At the r²SCAN+rVV10 level, the reaction C4H9S* → C4H8S + H* at a full inhibitor layer of diethyl sulfide (bound by Et2S → C4H9S* + ½ H2; 2.7 per nm²) on clean Cu(111) (cell footprint 1.48 nm²) (remark: this method missed its lab check on layers' densities and losses) shows an activation barrier of 1.18 eV, a reaction energy (to the adsorbed products) of 0.52 eV, a reaction energy (to the separated products) of 1.43 eV and a desorption energy of the gaseous product of 0.91 eV.
According to optB88-vdW//r²SCAN+rVV10, the reaction C4H11O2Si* + H2 → C4H12O2Si + H* at a full inhibitor layer of butyltrihydroxysilane (bound by Si(nBu)(OH)3 + H* → SiC4H11O2* + H2O; 2.8 per nm²) on OH-terminated amorphous SiO<sub>2</sub> (4.1 OH nm⁻²) (cell footprint 1.45 nm²) (remark: r2SCAN+rVV10 missed its lab check on layers' densities and losses; one patch of a glass that a learned potential made; the slab has a lower form) has an activation barrier (from the adsorbed state) of 2.66 eV, a transition-state energy (relative to the separated reactants) of 2.53 eV, a reaction energy (from the separated reactants to the adsorbed products) of 0.82 eV, a reaction energy (from the separated reactants to the separated products) of 2.45 eV and a desorption energy of the gaseous product of 1.62 eV.